Calculated properties

crystal & case & functional & remark & ligand-uptake reaction energy [eV] \\
\hline
fluorinated β-Ga2O3(010), with 11.6 F per nm² & reaction Ga(CH3)2* + F* + Al(CH3)3(g) → Ga(CH3)3* + AlF(CH3)2(g) at a top Ga atom (originally bonded to 3 F and 2 O), 1.37 nm² cell & rev-vdW-DF2//r2SCAN+rVV10 & not checked against measurements; a state may be metastable; the surface is metastable, as it has a lower form & -0.25 \\
m-HfO$_2$($\bar{1}$11), clean surface & reaction Hf* + CF3COOH(g) → Hf(CF3COO)* + H* (on O) at a top Hf atom (originally bonded to 6 O), 1.31 nm² supercell & rev-vdW-DF2//r2SCAN+rVV10 & not checked against measurements & -2.66 \\
AlF$_3$ in amorphous form & reaction Al(NMe2)* + F* + HNMe2(g) → Al(NMe2)2* + HF(g) at a top Al atom (originally bonded to 5 F), 1.39 nm² supercell & r2SCAN+rVV10 & not checked against measurements; one site of one small amorphous model & 0.71 \\
clean (10$\bar{1}$0)-oriented slab of wurtzite ZnO & reaction Zn* + CH3COOH(g) → Zn(CH3COO)* + H* (on O) at a top Zn atom (originally bonded to 3 O), 1.34 nm² supercell & ωB97M-V//r2SCAN+rVV10 & not checked against measurements & -2.41 \\
NiCl$_2$ (10$\bar{1}$4) & reaction Ni(PEt3)* + PEt3(g) → Ni(PEt3)2* at a top Ni atom (originally bonded to 5 Cl), 1.44 nm² supercell & r2SCAN+rVV10 & not checked against measurements; another spin state is close in energy & -0.22 \\
LaCl$_3$ (10$\bar{1}$0) & reaction La(CH3)* + Cl* + CH4(g) → La(CH3)2* + HCl(g) at a top La atom (originally bonded to 8 Cl), 1.96 nm² supercell & ωB97M-V//r2SCAN+rVV10 & not checked against measurements & 3.02 \\
fluorinated m-ZrO$_2$($\bar{1}$11), F areal density 18.0 × 10¹⁴ cm⁻² & reaction ZrI3* + F* + HI(g) → ZrI4* + HF(g) at a top Zr atom (originally bonded to already come out onto the surface, 6.4 Å from its site, and has 6 F), rebuilt surface structure, A$_{cell}$ = 1.33 nm² & r2SCAN+rVV10 & not checked against measurements; a state may be metastable; includes a rearrangement of the surface; the surface has many rebuilt forms, and lower ones may exist; the surface is metastable, as it has a lower form & 0.54 \\
fluorinated α-Al$_2$O$_3$(0001) with 10.2 F/nm² & reaction Al(Me2amd)* + F* + H(Me2amd)(g) → Al(Me2amd)2* + HF(g) (Me2amd = N,N'-dimethylacetamidinate) at a top Al atom (originally bonded to 3 F and 3 O), rebuilt surface structure, A$_{cell}$ = 1.37 nm² & rev-vdW-DF2//r2SCAN+rVV10 & not checked against measurements; the starting site has a lower form; the surface has many rebuilt forms, and lower ones may exist & -0.19 \\
F-terminated bixbyite In$_2$O$_3$(111) (3.4 F nm⁻²) & reaction In* + F* + Si(CH3)3(OCH3)(g) → In(OCH3)* + SiF(CH3)3(g) at a top In atom (originally bonded to 3 O and 3 F), 1.78 nm² supercell & ωB97M-V//r2SCAN+rVV10 & not checked against measurements & -0.50 \\
β-ZrF$_4$($\bar{1}$11) surface & reaction Zr* + F* + C2H6(g) → Zr(C2H5)* + HF(g) at a top Zr atom (originally bonded to 6 F), 1.80 nm² supercell & RPBE//r2SCAN+rVV10 & not checked against measurements & 2.63 \\
HfF$_4$ in amorphous form & reaction Hf(acac)2* + F* + Sn(acac)2(g) → Hf(acac)3* + SnF(acac)(g) at a top Hf atom (originally bonded to 6 F), 1.39 nm² supercell & rev-vdW-DF2//r2SCAN+rVV10 & not checked against measurements; a state may be metastable; crowded by its periodic images; includes a rearrangement of the surface; one site of one small amorphous model & 0.27 \\
HfF$_4$ (100) & reaction Hf(NMe2)3* + F* + Ga(NMe2)3(g) → Hf(NMe2)4* + GaF(NMe2)2(g) at a top Hf atom (originally bonded to 6 F), 1.52 nm² supercell & RPBE//r2SCAN+rVV10 & not checked against measurements; a state may be metastable & -0.47 \\
bare bixbyite Y2O3(111) & reaction Y(acac)2* + Hacac(g) → Y(acac)3* + H* (on O) at a top Y atom (originally bonded to 5 O), 1.94 nm² cell & HSE06-D3(BJ)//r2SCAN+rVV10 & not checked against measurements; a state may be metastable & -2.00 \\
ScF$_3$(100) (5-fold-coordinated site) & reaction Sc* + pyridine(g) → Sc(py)* (py = pyridine) at a top Sc atom (originally bonded to 5 F), 1.62 nm² supercell & ωB97M-V//r2SCAN+rVV10 & not checked against measurements & -1.85 \\